Simulation summary

When a free-standing 2D crystal of BiSbTe3 in P2_1/m (layer number N = 1) is calculated with PBEsol+D3, the effective mass of electrons is 0.10 mₑ.

When Hf2CN in R-3m is calculated with DFT (PBEsol), the a is 3.218 Å and the c-axis length is 15.77 Å.

We ran rVV10 on a neutral Cd-on-Mg antisite (Cd_Mg) in Zn2Cd3MgO6 in P3m1 (cell size N_atoms = 48) and found that its calculated ε(lowest unoccupied) − ε(highest occupied) is 0.000 eV.

We ran DFT (LDA) on Sb substituting for Ge in Si2CGe in P-4m2 (1 in 8) and found that its density of states N(E) averaged over approximately EF ± 0.4 eV is 0.155 states/eV per atom.